Simulation summary

[PBEsol] gamma-TiAl in P4/mmm, at 2 GPa: change in volume = -1.588 %
[r2SCAN+rVV10] HfNi2Sn in Fm-3m, on the lattice of TiNi2Sn: density of states within about 0.2 eV of the Fermi level = 0.448 states/eV per atom, mean Fermi velocity = 4.444 10⁵ m/s, largest spin moment on one atom = 0.000 μB